Within r2SCAN meta-GGA, orthorhombic RbNa2AsO4 [I222, no. 23] is found to have a lattice parameter a of 5.784 Å, a length of lattice vector b of 5.786 Å, a cell parameter along the c axis of 7.466 Å, a density of 3.594 g cm⁻³, a mean NN distance of 2.005 Å and an avg. distance from As to its 4 NNs of 1.708 Å.